Simulation summary

optB88-vdW gives Al3GaPAs2Sb [P1] a mean atomic volume of 25 Å³/atom. PBEsol+D3 gives tetragonal BaSrMgS2I2 [I4mm, no. 107] a mean atomic volume of 29 Å³/atom.